Calculated properties

| Crystal | Symmetry | Functional | Calculated E_gap [eV] |
|---|---|---|---|
| Nb4Mo intermetallic | I4/m, no. 87 | HSE | 0.00 |